Computed values

Crystal; Case; Theory; Remark; Co 2p3/2 BE (vs. EF, one-point calibration to experiment) [eV]
bare Co(0001) slab; "surface Co atom (bonded to 9 Co, and to N of the adsorbate; 0.2 Å above the adsorbate-free surface's top heavy atom; one of 2 alike) beside the adsorbed product of the step SiH3(NiPr2) → SiH3* + NiPr2*, coverage 1.19 per nm²"; PBEsol ΔSCF on r2SCAN+rVV10 geometries; "its lab check passed, but had no case like this; its calibration, in a metal, may not carry over; the product may have lower forms; about the mean of a spin-split line"; 778.26